P4/nmm WO3(001) on P21/m HfS3(001) by r2SCAN+rVV10 → work of separation 0.15 J/m², shortest distance across 3.08 Å, interface dipole 0.43 eV
Ru in place of Ni at the interface of NiGe(001) on Ge(001), 1.03×10¹⁴ per cm² by DFT-r2SCAN (remark: the Fermi level reaches a band edge; an idealized interface; this method failed its lab check) → electron barrier 0.39 eV, hole barrier -0.04 eV
TiGa3(101)/SiO2(100) [P41212] by r2SCAN+rVV10 → shortest distance across 1.93 Å
FeNi3(110)/cubic HfO2(110) by r2SCAN+rVV10 (remark: this method failed a lab check: work of separation) → work of separation 2.68 J/m²
Mg2Er on a GaN(0001) substrate by r2SCAN with HSE06 band edges (remark: this method failed its lab check; 4f levels left out) → electron barrier 0.53 eV, hole barrier 2.62 eV
monolayer HfS2 on Pb(110) by r2SCAN+rVV10 → unrelaxed work of separation 0.479 J/m², spacing 2.858 Å, work function of the contact 3.762 eV, change of vacuum level on adding the sheet 1.297 eV
Ta4AlC3(0001)/CdP2(100) by r2SCAN+rVV10 → shortest distance across 2.51 Å, interface dipole 1.11 eV
LiI(110)/Ba3W2O9(01-12) by r2SCAN+rVV10 → work of separation 0.73 J/m², shortest distance across 1.86 Å, interface dipole 0.86 eV
Ti2AlC(0001)/hexagonal BN(0001) by r2SCAN+rVV10 (remark: this method failed a lab check: work of separation) → work of separation 1.15 J/m²
Hf3Si2(110)/ZnGa2S4(100) by r2SCAN+rVV10 (remark: this method failed a lab check: work of separation) → work of separation 2.72 J/m²
SnSe/MoS2 heterobilayer by HSE06 with r2SCAN's spin-orbit shift → theoretical lower sheet's gap 2.074 eV, theoretical upper sheet's gap 1.510 eV
R-3m PdCoO2(01-15) on P63/mmc Ti2AlC(0001) by r2SCAN+rVV10 → work of separation 5.14 J/m², shortest distance across 1.91 Å, contact potential 0.87 eV